First-principles data

crystal, symmetry, system, method, surface energy σ [J/m²]
Ag2MgGeTe4, I-4, (101) face, DFT-r2SCAN, 0.3